We ran HISS on a Si dangling bond (backed by three Si, a model of the Pb1 centre) near the interface of SiO2 on Si(001) (model 2) (1.1 Å into the Si from interface 2, total charge -1, reaction: Si-H + H in a bond of the channel → bare Si + H2) (remark: one path at one site in one model; the bonds that change differ from those named; the same calculation in HSE06 missed its lab check) and found that its energy of the initial state relative to the neutral dangling bond alone, H2 in the gas and an electron at the conduction edge of Si is 0.31 eV, its energy of the transition state relative to the neutral dangling bond alone, H2 in the gas and an electron at the conduction edge of Si is 1.14 eV and its energy of the final state relative to the neutral dangling bond alone, H2 in the gas and an electron at the conduction edge of Si is 0.31 eV.